{"compound": "clean Ge(111)-(2×2) with adatoms", "system": "reaction Ga(C2H5)3(g) → Ga(C2H5)2* + C2H5* (dissociative adsorption; Ga(C2H5)2 goes to the Ge rest atom and C2H5 to the Ge adatom) at an adatom and the nearest rest atom (bare Ge and bare Ge), 1.66 nm² cell", "method": "r²SCAN+rVV10", "Ga-Ge internuclear distance across the new bond in the optimized product structure [Å]": 2.44, "C-Ge internuclear distance across the new bond in the optimized product structure [Å]": 1.99}